Ni3O4Pd (Fmmm) by DFT-PBEsol → formation energy -0.82 eV per atom